First-principles data

Task: estimate the r2SCAN result for Ga2RuO5 (R-3m) (remark: the magnetic order is undecided).
Answer: magnetic moment per atom 0.00 Bohr magnetons per atom

Q: What does r2SCAN give for TaSn (P4/m)?
A: The calculated density is 12.46 g cm⁻³, the E_hull (compound itself excluded from the hull) is 269 meV per atom, the energy of cohesion is 5.40 eV atom⁻¹ and the DOS at EF is 0.45 per eV per atom.

Q: What does r2SCAN give for tetragonal H4 O4 Pt1 Th3 (P4/mmm, tetragonal)?
A: The incompressibility is 162 GPa.

Task: estimate the r2SCAN+DMFT on the frontier bands at 600 K, paramagnetic result for trigonal strontium erbium ruthenium oxide Sr3Er2Ru12O36 (P-3m1, trigonal) (bands: r2scan, kelvin: 600) (remark: 4f levels left out; 4f moments left out).
Answer: Eg from paramagnetic frontier-band DMFT 1.8 eV and long-lived local moment along one axis from paramagnetic DMFT on the frontier bands 2.9 μ_B

Q: What does r2SCAN+DMFT at 600 K with a fixed double counting give for CoPdGe (P4/nmm) (double counting: fixed, bands: r2scan, kelvin: 600)?
A: The minimum of the magnetic-ion character at the VBM and at the CBM (DMFT, 0 if gapless or if the gap is set by a wide band) is 0.00 %.

Q: What does r2SCAN give for CoRu2 (P-3m1)?
A: The incompressibility is 284 GPa.

Task: estimate the r2SCAN result for monoclinic intermetallic MoRh2Cu (C2/m, monoclinic).
Answer: ΔHf -0.15 eV atom⁻¹

Q: What does r2SCAN+U give for monoclinic B1 Co1 Mn1 O5 (C2, monoclinic)?
A: The calculated density is 5.05 g cm⁻³ and the E_hull (compound itself excluded from the hull) is 35 meV per atom.